Calculated properties

transition-state theory on rev-vdW-DF2//r2SCAN+rVV10 predicts that the reaction O-H* + MoO2Br2 → O-MoOBr2(OH)* on amorphous TiO$_2$ surface with an OH density of 4.1 nm⁻² (1.46 nm² cell, gas at 10 Pa) (remark: this method missed its lab check on sticking probabilities; a higher saddle may lie on the way; an unconfirmed saddle; from a constrained structure, not a true saddle; one patch of a glass that a learned potential made; the product can fall back, so it assumes a further step that takes 1 s; with estimated vibrations) has a log10 of the net rate per site in s⁻¹ at 150 °C, ignoring competing reactions of -3.1, a log10 of the net rate per site in s⁻¹ at 250 °C, ignoring competing reactions of -5.2, a log10 of the net rate per site in s⁻¹ at 350 °C, ignoring competing reactions of -6.7 and a log10 of the net rate per site in s⁻¹ at 450 °C, ignoring competing reactions of -7.8. transition-state theory on r2SCAN+rVV10 gives the etch step *TiI + *I → TiI2(g) (the Ti is an adatom, and takes I from the terrace) on Ti(0001) with a terrace I density of 0.8 per nm² (1.19 nm² cell) (remark: not checked against measurements; r2SCAN+rVV10's magnetism here may be an artefact; the products lie above the transition state; the saddle may be that of another motion) a log10 of the rate constant for crossing the barrier (in s⁻¹) at 25 °C of 10.6, a log10 of the rate constant for crossing the barrier (in s⁻¹) at 250 °C of 11.3 and a log10 of the rate constant for crossing the barrier (in s⁻¹) at 600 °C of 11.7. r2SCAN + Boltzmann transport with a constant mean free path gives NaAuGe (space group Imm2, #44) (r2SCAN structure, axes a < b < c) (remark: not checked against measurements) a three-axis average of the transverse orbital MR at a field-mean free path product of 100 T nm of 0.70 %, a three-axis average of the transverse orbital MR at a field-mean free path product of 1000 T nm of 28 %, an orbital Δρ$_∥$/ρ$_0$ averaged over three axes at Bℓ = 100 T·nm of 0.44 % and an orbital Δρ$_∥$/ρ$_0$ averaged over three axes at Bℓ = 1000 T·nm of 16 %. HSE06 predicts that Cl_O in amorphous In-Ga-Zn-O (In:Ga:Zn = 1:3:6) (at an O site originally bonded to Ga at 1.83 Å, Zn at 2.04 Å, In at 2.13 Å, Fermi level at the conduction band minimum, against ½Cl2 and ½O2) (remark: a learned potential made the glass; not checked against measurements; one site in one model) has a ΔE$_f$ (charge +1) of 1.37 eV and a ΔE$_f$ (charge -1) of 2.40 eV. LAK gives Ru$_9$Zn$_7$Sb$_8$ (space group Fm-3m, #225) (r2SCAN structure) a ρλ at constant λ of 40.4 ×10⁻¹⁶ Ω m². rev-vdW-DF2//r2SCAN+rVV10 gives the reaction OH* + BuSH → SBu* + H2O (BuSH = butanethiol) on hydroxylated (0001) face of hexagonal wurtzite ZnO with OH in bridging positions at 5.6 groups per nm² (1.08 nm² cell) (remark: not checked against measurements; the polar slab has an unscreened field) an adsorbed-product state energy with respect to the isolated reactants of -1.78 eV, a reaction energy to the fully separated products, referenced to the separated reactants of -0.61 eV, a ΔE$_{rxn}$ (separated reactants → separated products, surface annealed) of -0.83 eV and a desorption energy E$_{des}$ of the gas-phase product of 1.18 eV. rev-vdW-DF2 predicts that the surface reaction CH$_3$N(CH$_3$)CH$_2$C(CH$_2$)O_ads → CH$_3$N(CH$_3$)CHC(CH$_2$)O_ads + H_ads on single-crystal Cu(111) (remark: this method missed its lab check) has a transition-state energy relative to the adsorbed reactant of 0.90 eV. PW6B95-D3(BJ)//ωB97X-D3(BJ) gives the gas-phase protolysis BCl3 + NH3 → BCl2NH2 + HCl a molar reaction enthalpy Δ$_r$H at T = 298 K of -53.1 kJ/mol. rev-vdW-DF2 gives ZrCp(NMe2)3 adsorbed on Mo(110), with half a layer of O in threefold hollows (2×1) (coverage 0.89 per nm², intact) (remark: not checked against measurements; at best metastable, as a reacted form is lower in r2SCAN+rVV10) an adsorption energy (negative if bound) of -1.71 eV. HSE06 gives In$_5$Bi$_3$ (space group I4/mcm, #140) (r2SCAN structure) (remark: without dispersion, so weakly bound layers or chains may lie too far apart) a ballistic conductance per unit area across the (001) plane of 0.331 ×10¹⁵ S/m², a ballistic conductance per unit area across the (100) plane of 0.424 ×10¹⁵ S/m², a ballistic conductance per unit area across the (110) plane of 0.406 ×10¹⁵ S/m², a ballistic conductance per unit area across the (101) plane of 0.404 ×10¹⁵ S/m² and a ballistic conductance per unit area across the (111) plane of 0.404 ×10¹⁵ S/m². r2SCAN with HSE06 band edges + a polaron self-interaction correction predicts that $\mathrm{Na_{B}}$ in Al$_7$BN$_8$ (space group Cm, #8) (an ordered alloy, in the growth that favours it most, with chemical potentials relative to the elements of -0.03 eV for Na and -1.72 eV for B) (remark: the host itself is unstable; the chemical potentials are unsure; not converged with the cell's size; not checked against measurements) has a formation energy in the -1 charge state with the Fermi level at the valence band maximum of 3.21 eV. r2SCAN+rVV10//rev-vdW-DF2 gives the fragmentation of surface-bound Mo(NH)F$_5$ into surface-bound MoF$_5$ and NH on the (001) face of beta-Mo$_2$N terminated by molybdenum and nitrogen (remark: this method puts whole depositions too far uphill; may include the slab's own magnetism) a ΔE$_r$ (each adsorbed species calculated separately) of -2.11 eV. r2SCAN predicts that a freestanding 1.24-nm-diameter nanowire oriented along the [110] direction of TaP (space group I4$_1$md, #109) (36 atoms per repeat, as Ta18P18, 300 K, current along the wire) (remark: not checked against measurements; partly reconstructed from the ideal cut; the k-mesh may miscount a channel) has a ballistic conductance of 4.48 G₀, a Sharvin conductance per unit cross section G$_{Sh}$/A of 0.288 ×10¹⁵ S/m², a bulk-normalized ballistic conductance per area of 5.33 and a conductivity normalised by its bulk value at the same constant τ of 2.68. ωB97M-V/SMD//B3LYP-D4 predicts that the wet-etch step in which HF$_2$⁻(aq) breaks the Si-Si bond of SiH$_2$(OH)-Si(SiH$_3$)$_2$GeH$_3$ (cluster model of SiGe) (3 further explicit waters, etchant at 1 mol/L, associative path) (remark: this method missed its lab check; the change with temperature is unreliable; rough, as its top isn't a saddle) has a Gibbs free energy barrier at 80 °C (largest rise from the reactants or any preceding minimum) of 84.0 kJ/mol and a common logarithm of the transition-state theory (TST) rate per bond per second in 1 molar etchant at 80 °C of 0.4. HSE06 on r2SCAN geometries gives a Zn atom (bonded to 4 O at 1.91 to 2.09 Å) in amorphous 1:1:2 indium-gallium-zinc oxide (defect-free, quenched sample 5) (remark: such values missed their lab check; a learned potential made the glass) a ⁶⁷Zn quadrupolar coupling constant C_Q of -22.8 MHz. r2SCAN on HSE06 geometries gives $\mathrm{V_{In}}$ in zinc-blende InP (charge -1, spin 1, about C2v symmetry, nucleus: In with 4 P at 2.55 to 2.57 Å, 2.56 Å from the atom with the most spin, mean of 6 alike) (remark: a lower, rearranged state exists; the ground state is unsure; the isotropic part lacks core polarization; in a test radical the isotropic part was over 25% off the all-electron value) a ¹¹⁵In isotropic hyperfine constant of -43.5 MHz and a b(¹¹⁵In) (A∥ = a + 2b) of 0.89 MHz. rev-vdW-DF2 predicts that CHNH adsorbed on the Si-terminated Mo$_3$Si(110) surface has a shortest adsorbate-to-substrate C–Si bond distance of 2.05 Å, a shortest adsorbate-to-substrate C–Mo bond distance of 2.13 Å, a shortest adsorbate-to-substrate N–Si bond distance of 1.91 Å, a shortest adsorbate-to-substrate N–Mo bond distance of 2.19 Å, a d_C–H of the adsorbed species of 1.10 Å and a d_C–N of the adsorbed species of 1.46 Å. r2SCAN+rVV10 predicts that the added Co atom (originally bonded to 3 Co) carrying 1 acac on Co(0001) with an adatom (1.31 nm² cell) (remark: a state may be metastable) has a Bader charge q of the cobalt atom of 0.63 e, a combined Bader charge of the ligands of -0.68 e, an outward shift of the Co atom of 0.09 Å, a d$_{min}$(Co–surface) of 2.32 Å and a number of remaining Co–surface bonds of 3. r2SCAN+rVV10 gives a loss peak (mostly the O-H stretch of OH bonded to Si) in the infrared difference spectrum (after less before, reacting groups only, field normal to the surface, 20 cm-1 line width) of the step O-H* + SiMe2(NMe2)2 → O-SiMe(NMe2)2* + CH4 on a-SiO$_2$ (4.1 OH/nm²) (1.5 nm² cell) (remark: not checked against measurements; one small patch, and a learned potential made the glass; the product may have lower forms) a per-cell reduction in infrared intensity I$_{IR}$, from peak height as a single-line equivalent of 60 km/mol. PBEsol ΔSCF on r2SCAN geometries gives $\mathrm{F_{i}}$ in monoclinic HfO$_2$ (charge -1, atom: Hf with 7 O at 2.05 to 2.29 Å and 1 F at 2.14 Å, 2.1 Å from the defect) (remark: such values missed their lab check, which had only other elements; the frozen core may make Hf's shifts 10 to 20% too large) a Hf 4f binding energy shift with respect to the pristine bulk of -0.18 eV. harmonic transition-state theory on rev-vdW-DF2 gives the reaction CHCCHCHC* → CCHCHC* + CH* on Rh(111) (remark: this method missed its lab check on barriers) a lg(k$_{fwd}$/s⁻¹) at 200 °C of 4.2, a lg(k$_{fwd}$/s⁻¹) at 300 °C of 5.6, a lg(k$_{fwd}$/s⁻¹) at 400 °C of 6.7 and a log10 of the reverse rate coefficient in s⁻¹ per surface site at 300 °C, for unit coverages of the reacting species of 2.0. HSE06 on r2SCAN+rVV10 geometries predicts that a free-standing Hf$_{0.5}$Zr$_{0.5}$O$_2$ slab (parent phase: tetragonal P42/nmc, orientation: (100), cation layers: 5) (indexed on a 3.6 × 3.6 × 5.2 Å cell, Hf and Zr in alternate planes, bare) (remark: not checked against measurements; the k-mesh can miss a band edge) has a mean IE of the two faces of 6.11 eV, a mean of the top- and bottom-surface EAs of 1.49 eV and a calculated bandgap energy (counting any surface states) of 4.62 eV. DD-PBE0 on HSE06 geometries gives $\mathrm{H_{i}}$-$\mathrm{C_{i}}$ in 4H-SiC (4H polytype, charge 0, spin 1/2, about Cs symmetry, nucleus: H with 1 C at 1.09 Å, part of the defect, 2.04 Å from the atom with the most spin) an isotropic component of the ¹H hyperfine tensor of -5.95 MHz, a ¹H anisotropic hyperfine constant b (A∥ = a + 2b) of 3.51 MHz and a spin density integrated over the atom's Voronoi cell of 0.005 electrons. optB86b-vdW on r2SCAN geometries predicts that $\mathrm{Ru_{Ti}}$ in TiC (space group Fm-3m, #225) (rich limits set by the pure elements or spontaneous vacancies, ignoring other compounds) (remark: not checked against measurements) has a heat of solution of bulk ruthenium at the Ti-rich limit of 2.14 eV and a heat of solution of bulk ruthenium at the C-rich limit of 1.28 eV. LDA predicts that Pca2₁ HfO$_2$ with 12.5% Sc on cation sites, compensated by vacancies on 3.12% of O sites ((001) film at +2% biaxial strain, one quasi-random Hf28Sc4O62 cell, single domain, axis 1 the long one and 3 along the polarization as counted from fluorite) (remark: not checked against measurements) has a stress-form piezoelectric constant (e33) of -1.44 C/m2, a stress-form piezoelectric constant (e31) of -1.49 C/m2, a stress-form piezoelectric constant (e32) of -1.14 C/m2, a stress-form piezoelectric constant (e15) of -0.20 C/m2 and a stress-form piezoelectric constant (e24) of 0.50 C/m2. CCSD(T) with measured sublimation enthalpies gives the reaction Ir(CH2CHCH2)3(g) → Ir(s) + 3 CH2CCH2(g) + 3/2 H2(g) a reaction enthalpy at 298 K of 3.56 eV. LAK + Boltzmann transport with a constant relaxation time gives BaAu2 (space group P6/mmm) (r2SCAN structure) (remark: the same calculation in r2SCAN missed its lab check on Hall coefficients for a constant mean free path) an ordinary Hall effect (OHE) coefficient in a weak a-axis magnetic field at 295 K (negative for electrons) of -5.30 ×10⁻¹⁰ m³/C, a 295 K low-field ordinary Hall coefficient (B along c, electrons negative, holes positive) of -0.835 ×10⁻¹⁰ m³/C and a direction-averaged ordinary low-field Hall coefficient R$_H$ at 295 K (negative for electrons) of -3.81 ×10⁻¹⁰ m³/C. LAK on r2SCAN geometries predicts that an O atom (bonded to 1 In and 3 Zn at 1.93 to 2.14 Å) in amorphous 1:3:2 indium-gallium-zinc oxide (defect-free, quenched sample 3) (remark: such values missed their lab check; a learned potential made the glass) has a ¹⁷O quadrupole coupling constant (C_Q) of -2.87 MHz. r2SCAN predicts that an In atom (neighbours O at 2.14, 2.18, 2.18, 2.20 and 2.20 Å; nearest metal In at 3.26 Å; 4.83 Å from the defect) at an O vacancy (charge +1; the missing O was bonded to 2 In, 1 Ga and 1 Zn; nearest metals Ga at 2.1 Å, In at 2.2 Å, In at 2.5 Å, Zn at 2.5 Å and In at 3.5 Å) in amorphous 5:1:3 indium-gallium-zinc oxide (remark: not checked against measurements; a learned potential made the glass; the structure isn't a minimum in HSE06; it may ionize in a larger cell; this method's Ga and In couplings were 30 to 70% too small in two measured radicals; the isotropic part lacks core polarization; this form is never the stable one in HSE06) has an isotropic hyperfine parameter a for In-115 of 145 MHz, a ¹¹⁵In hyperfine coupling tensor principal component (smallest in magnitude) of 143 MHz, a principal value of A(¹¹⁵In) with the second-largest magnitude of 143 MHz and a largest-magnitude principal value of the ¹¹⁵In hyperfine tensor of 148 MHz. r2SCAN predicts that interstitial H diffusion in CuAl$_2$ (space group I4/mcm, #140) (at the highest saddle for diffusion in three dimensions, H next to 4 Al and 1 Cu) (remark: rough, from a coarse k-mesh) has a trace of the relaxation volume tensor of 3.2 Å3. LAK on r2SCAN geometries predicts that an O atom (bonded to 2 In and 2 Zn; 2.57 Å from the defect) at interstitial H (charge -1; as H on metal; nearest metals Zn at 1.7 Å, In at 1.8 Å, Ga at 2.5 Å, Zn at 3.3 Å and Zn at 3.3 Å) in InGaZnO$_4$ (amorphous, quench rate = 270 K/ps) (remark: such values missed their lab check; a learned potential made the glass; usually not the lowest form at this charge) has a ¹⁷O quadrupole coupling constant (C_Q) of -1.28 MHz. LAK on r2SCAN geometries predicts that an O atom (bonded to 4 Zn; 3.24 Å from the defect) at an O vacancy holding one H (charge +1; as H on metal; the missing O was bonded to 2 In and 1 Zn; nearest metals Zn at 1.8 Å, In at 2.1 Å, Zn at 2.7 Å, In at 2.7 Å and Zn at 2.9 Å) in amorphous In-Zn oxide (In:Zn = 1:3) (remark: such values missed their lab check; a learned potential made the glass; includes a lasting rearrangement of the glass) has a ¹⁷O quadrupole coupling constant (C_Q) of -2.49 MHz.